Task: estimate the GGA-PBE result for BiAlPAs (P3m1).
Answer: volume 28.4 Å^3/atom

Q: What does GGA-PBE give for NaLiSO (P3m1) (under 10 GPa pressure)?
A: The a-axis length is 3.757 Å, the lattice constant c is 8.946 Å, the D_calc is 2.369 g/cm^3, the average nearest-neighbour interatomic distance is 1.933 Å, the shortest Na nearest-neighbour distance is 2.193 Å and the longest Na–X distance (X = first-shell neighbor) is 2.625 Å.